DFT results

| formula | system | functional | remark | binding energy (positive if bound) relative to interstitial F 4.7 Å into the amorphous Si4O5N2 (Fermi level at mid-gap of Si) [eV] | binding energy (positive if bound) relative to interstitial F 4.7 Å into the amorphous Si4O5N2 (Fermi level at the CBM of Si) [eV] |
|---|---|---|---|---|---|
| V_O + F near the Si4O5N2/Si(001) interface | in the amorphous Si4O5N2, 4.7 Å away from interface 1 | DFT-r2SCAN | one site in one model; its depth differs with its charge; not checked against measurements | 2.06 | 1.68 |